First-principles data

## α-cristobalite SiO2(101) with 4.9 single silanols per nm², surface O atom (bonded to H and Si, and to In of the adsorbate; 0.1 Å above the adsorbate-free surface's top heavy atom) beside the adsorbed product of the step In-O-H* + Hf(NMe2)4 → In-O-Hf(NMe2)3* + HNMe2 (earlier: InMe3 binds at O-H and loses Me as CH4, then H2O replaces the grafted group's Me with OH, releasing CH4 (twice)), coverage 0.61 per nm²
r2SCAN+rVV10 results
remark: the product may have lower forms
length of the O–H bond: 0.97 Å
length of the O–Si bond: 1.66 Å
oxygen–indium bond distance to the adsorbate: 2.38 Å

## bare Mo(110), O atom (bonded to H and C, and to 2 Mo of the surface) of intact adsorbed iPrOH, coverage 0.89 per nm²
r2SCAN+rVV10 results
length of the O–H bond: 0.97 Å
length of the O–C bond: 1.49 Å
shortest O(adsorbate)–Mo(surface) bond length: 2.35 Å
max. O-Mo bond length (adsorbate-substrate): 2.38 Å
z coordinate relative to the highest non-hydrogen atom of the slab without adsorbate: 2.0 Å

## hydroxylated (-111) face of monoclinic-phase HfO2 bearing 2.3 terminal and 2.3 bridging OH groups per square nanometer, O atom (in H2HfO2; bonded to H and Hf) of the adsorbed product of the step O-H* + O-Hf(OH)3* → (O)2Hf(OH)2* + H2O (earlier: HfCl4 binds at O-H and loses Cl as HCl, then H2O replaces the grafted group's Cl with OH, releasing HCl (three times)), coverage 0.76 per nm²
r2SCAN+rVV10 results
remark: the product may have lower forms
length of the O–H bond: 0.95 Å
length of the O–Hf bond: 1.93 Å
z coordinate relative to the highest non-hydrogen atom of the slab without adsorbate: 2.5 Å

## amorphous Al2O3 with 7.2 OH groups/nm², surface O atom (bonded to H and 2 Al; donating an H bond to Cl; 2.4 Å below the adsorbate-free surface's top heavy atom) beside reacted SiMe3Cl (split into C3H9Si (on O) and Cl (with no bond to the surface)), coverage 0.90 per nm²
r2SCAN+rVV10 results
remark: one small patch, and a learned potential made the glass; the surface is metastable, as it has a lower form; other products may be lower
length of the O–H bond: 0.99 Å
smallest bond length d(O–Al): 1.78 Å
maximum bond distance r_max(O–Al): 1.80 Å
H-bond distance between its own H and the accepting Cl atom: 2.04 Å

## amorphous InGaZnO4 with 6.9 OH groups/nm², O atom (bonded to H and C; accepting an H bond from O, donating an H bond to O) of intact adsorbed HCOOH, coverage 0.86 per nm²
r2SCAN+rVV10 results
remark: one small patch, and a learned potential made the glass; the surface is metastable, as it has a lower form
length of the O–H bond: 1.12 Å
length of the O–C bond: 1.28 Å
hydrogen-bond distance to the H of the donor O–H group: 2.27 Å
H-bond distance between its own H and the accepting O atom: 1.30 Å
z coordinate relative to the highest non-hydrogen atom of the slab without adsorbate: 0.3 Å

## Si(100)-(2×1) with every dimer capped by one OH and one H, the OH groups aligned on one side of the row, surface O atom (bonded to H and Si, and to Hf of the adsorbate; level with the adsorbate-free surface's top heavy atom; one of 2 alike) beside intact adsorbed HfF4, coverage 0.85 per nm²
r2SCAN+rVV10 results
length of the O–H bond: 0.97 Å
length of the O–Si bond: 1.71 Å
oxygen–hafnium bond distance to the adsorbate: 2.36 Å

## fully H-covered 4H-SiC(0001) (one adatom on each surface Si site), O atom (in H3O4Ru; bonded to H and Ru, and to Si of the surface; O-Ru 2.14 Å, O-surface Si 1.76 Å; one of 2 alike) of reacted RuO4 (split into ORu (on C and Si) and 3 × OH (with H from the slab, on Si)), coverage 1.02 per nm²
r2SCAN+rVV10 results
remark: other products may be lower
length of the O–H bond: 0.98 Å
z coordinate relative to the highest non-hydrogen atom of the slab without adsorbate: 1.7 Å

## hydroxylated monoclinic ZrO2(-111), with 4.5 bridging OH per nm², surface O atom (bonded to H and Zr; accepting an H bond from O; 0.3 Å above the adsorbate-free surface's top heavy atom) beside intact adsorbed SiMe2(NMe2)2, coverage 0.75 per nm²
r2SCAN+rVV10 results
remark: a bond of the surface opens
length of the O–H bond: 0.96 Å
length of the O–Zr bond: 2.08 Å
hydrogen-bond distance to the H of the donor O–H group: 1.92 Å

## hydroxylated wurtzite ZnO(0001), with 5.6 bridging OH per nm², surface O atom (bonded to H and 2 Zn; accepting an H bond from O; 0.1 Å above the adsorbate-free surface's top heavy atom) beside the adsorbed product of the step O-H* + Zr(NMe2)4 → O-Zr(NMe2)3* + HNMe2, coverage 0.92 per nm²
r2SCAN+rVV10 results
remark: the slab has an unscreened polarization field; the product may have lower forms
length of the O–H bond: 0.96 Å
smallest bond length d(O–Zn): 2.08 Å
maximum bond distance r_max(O–Zn): 2.11 Å
hydrogen-bond distance to the H of the donor O–H group: 1.73 Å

## TiN(111) with a mixed O/OH termination (O:OH = 2:1) filling all sites of the next N layer, surface O atom (bonded to H, and to C of the adsorbate; donating an H bond to O; 2.0 Å above the adsorbate-free surface's top heavy atom) beside reacted butanal (turned into C4H9O2 (with OH from the slab, on Ti)), coverage 1.08 per nm²
r2SCAN+rVV10 results
remark: an idealized termination; other products may be lower
length of the O–H bond: 0.97 Å
oxygen–carbon bond distance to the adsorbate: 1.37 Å
H-bond distance between its own H and the accepting O atom: 1.96 Å

## bare InP(110), O atom (bonded to H and C, and to In of the surface) of intact adsorbed MeOH, coverage 0.68 per nm²
r2SCAN+rVV10 results
length of the O–H bond: 0.98 Å
length of the O–C bond: 1.44 Å
oxygen–indium bond distance to the surface: 2.31 Å
z coordinate relative to the highest non-hydrogen atom of the slab without adsorbate: 1.2 Å

## MgO(111) (hydroxylated, bridging OH: 13.1 nm⁻²), surface O atom (bonded to H and 3 Mg, and to Mg of the adsorbate; donating an H bond to O; 0.3 Å above the adsorbate-free surface's top heavy atom) beside the adsorbed product of the step O-H* + O-Mg(C5H5)* → (O)2Mg* + CpH (earlier: MgCp2 binds at O-H and loses Cp as CpH), coverage 1.09 per nm²
r2SCAN+rVV10 results
remark: the product may have lower forms
length of the O–H bond: 0.97 Å
smallest bond length d(O–Mg): 2.22 Å
maximum bond distance r_max(O–Mg): 2.32 Å
oxygen–magnesium bond distance to the adsorbate: 1.95 Å
H-bond distance between its own H and the accepting O atom: 2.10 Å

## TiO2(001) (anatase, hydroxylated, terminal OH at 4.7 nm⁻²), surface O atom (bonded to H and Ti, and to Zn of the adsorbate; donating an H bond to O; 0.1 Å below the adsorbate-free surface's top heavy atom) beside the adsorbed product of the step O-H* + ZnEt2 → O-ZnEt* + C2H6, coverage 0.78 per nm²
r2SCAN+rVV10 results
remark: the real surface's full reconstruction is left out; the product may have lower forms
length of the O–H bond: 1.01 Å
length of the O–Ti bond: 1.84 Å
oxygen–zinc bond distance to the adsorbate: 2.12 Å
H-bond distance between its own H and the accepting O atom: 1.54 Å

## clean Si-Co-Si trilayer-terminated CoSi2(111), O atom (in OH; bonded to H, and to Si of the surface; accepting an H bond from O) of reacted H2O2 (split into OH (on Si) and OH (on Co and Si)), coverage 0.91 per nm²
r2SCAN+rVV10 results
remark: other products may be lower
length of the O–H bond: 0.96 Å
oxygen–silicon bond distance to the surface: 1.68 Å
hydrogen-bond distance to the H of the donor O–H group: 2.00 Å
z coordinate relative to the highest non-hydrogen atom of the slab without adsorbate: 1.6 Å

## amorphous Si3N4 with 4.3 F and 4.3 NH per nm², O atom (in OH; bonded to H, and to Si of the surface; accepting an H bond from N) of reacted H2O (split into OH (on Si) and H (on N)), coverage 0.86 per nm²
r2SCAN+rVV10 results
remark: one small patch, and a learned potential made the glass; the surface is metastable, as it has a lower form; other products may be lower
length of the O–H bond: 0.96 Å
oxygen–silicon bond distance to the surface: 1.63 Å
hydrogen-bond distance to the H of the donor N–H group: 2.04 Å
z coordinate relative to the highest non-hydrogen atom of the slab without adsorbate: 0.0 Å

## clean NiSi(010) slab (Miller indices referred to the Pnma cell with b shortest), O atom (in OH; bonded to H, and to Si of the surface; donating an H bond to O) of reacted H2O2 (split into 2 × OH (on Si)), coverage 0.89 per nm²
r2SCAN+rVV10 results
remark: the thin slab distorts; the surface is metastable, as it has a lower form; other products may be lower
length of the O–H bond: 0.97 Å
oxygen–silicon bond distance to the surface: 1.64 Å
H-bond distance between its own H and the accepting O atom: 1.87 Å
z coordinate relative to the highest non-hydrogen atom of the slab without adsorbate: 1.7 Å

## AlN(0001) with 75% OH and 25% H2O on the top-layer Al sites, surface O atom (bonded to H and Al; accepting an H bond from O, donating an H bond to Cl; 0.1 Å below the adsorbate-free surface's top heavy atom) beside reacted HfCl4 (split into Cl3Hf (on O) and Cl (with no bond to the surface)), coverage 1.00 per nm²
r2SCAN+rVV10 results
remark: the slab has an unscreened polarization field; the surface is metastable, as it has a lower form; other products may be lower
length of the O–H bond: 0.97 Å
length of the O–Al bond: 1.74 Å
H-bond distance between its own H and the accepting Cl atom: 2.11 Å
hydrogen-bond distance to the H of the donor O–H group: 1.44 Å